| Crystal | Case | Functional | Remark | O 1s XPS peak shift toward higher binding energy from the average position inside the amorphous SiO2 before the defect is introduced [eV] |
|---|---|---|---|---|
| SiO2/Si0.75Ge0.25(110) stack with the Si0.75Ge0.25 coherently strained to silicon | O atom (bonded to 3 Si at 1.77 to 1.81 Å; 1.8 Å from the defect's centre; 3.7 Å into the amorphous SiO2 from the interface) at a Si dangling bond (backed by three O) (charge +1; 4.0 Å into the amorphous SiO2 from the interface) in a stack | HSE06 ΔSCF | atoms' shifts narrowly missed their lab check; one small model of the interface; atoms move off their sites | 2.69 |